Computed values

Crystal & Symmetry & Theory & Remark & Result \\
\hline
Mn$_2$Ge & P4/nmm & r²SCAN & - & largest atom-resolved magnetic moment 3.78 μB; μ_0M_s 0.00 T; magnitude of the spin polarisation P at the Fermi energy 0.00 %; energy by which FM order is favored over the best competing order -29.2 meV per magnetic atom \\
Cu$_3$MgSi$_4$O$_{12}$ & P2$_1$ & r2SCAN+U & the magnetic order is undecided & largest atom-resolved magnetic moment 0.77 μB; μ_0M_s 0.00 T; energy by which FM order is favored over the best competing order 0.0 meV per magnetic atom \\
Mn7As3 & C2/m & r2SCAN+rVV10 & - & largest atom-resolved magnetic moment 3.71 μB; μ_0M_s 0.21 T; magnitude of the spin polarisation P at the Fermi energy 8 %; energy by which FM order is favored over the best competing order -173 meV per magnetic atom \\
FeRu4Si & P-6m2 & r²SCAN & - & largest atom-resolved magnetic moment 2.95 μB; μ_0M_s 0.00 T; magnitude of the spin polarisation P at the Fermi energy 0.00 %; energy by which FM order is favored over the best competing order -158 meV per magnetic atom \\
Sc2Co4SnGe & P4/mmm & GGA-PBEsol & - & largest atom-resolved magnetic moment 0.61 μB; μ_0M_s 0.22 T; magnitude of the spin polarisation P at the Fermi energy 90 %; energy by which FM order is favored over the best competing order 18 meV per magnetic atom \\
Al$_2$TiS$_4$ & I$\bar{4}$2d & r2SCAN+rVV10 & - & largest atom-resolved magnetic moment 0.67 μB; μ_0M_s 0.00 T; magnitude of the spin polarisation P at the Fermi energy 0.00 %; energy by which FM order is favored over the best competing order -4 meV per magnetic atom \\
monoclinic TlCuFe2Se2S2 & Pm & r²SCAN & - & largest atom-resolved magnetic moment 3.34 μB; μ_0M_s 0.00 T; energy by which FM order is favored over the best competing order -425.8 meV per magnetic atom \\
Ti$_8$Co$_2$CuC$_8$ & P4/nmm & r²SCAN & - & largest atom-resolved magnetic moment 2.14 μB; μ_0M_s 0.00 T; magnitude of the spin polarisation P at the Fermi energy 0.00 %; energy by which FM order is favored over the best competing order -27 meV per magnetic atom \\